Computed values

ωB97M-V//r²SCAN+rVV10 predicts that the etch step (*O)2SiF2 + HF(g) + NH3(g) → (*O)SiF3 + *OH + NH3(g) (HF breaking the Si-O back bond, with NH3 as the proton's relay) on SiO2(0001) (α-quartz) with a surface hydroxyl density of 9.7 nm⁻² in the form of geminal silanols (surface area of 1.44 nm² per cell) (remark: not checked against measurements) has a coadsorption energy of the two molecules before reaction (negative = bound) of -1.34 eV, a reaction energy from the separated reactants to the separated products of -0.02 eV, a lowest reaction energy found among the sites, separated reactants to separated products of -0.37 eV and a final-state energy before desorption, relative to the separated reactants of -0.59 eV.
r²SCAN+rVV10 predicts that the etch step (*Ge)2(*GeH)Ge(OH) + H2O(g) + NH3(g) → (*Ge)(*GeH)Ge(OH)2 + *GeH + NH3(g) (H2O breaking the Ge-Ge back bond, with NH3 as the proton's relay) on H-terminated Ge(100)-(2×1) (one H per dimer atom) (simulation cell of 1.28 nm²) (remark: not checked against measurements) has a coadsorption energy E_coads of both reactant molecules (negative = bound) of -1.09 eV, a reaction energy from separated reactants to separated products of 0.36 eV, an adsorbed product complex energy with respect to the isolated reactants of -0.05 eV and an energy required to desorb the volatile reaction product of 0.41 eV.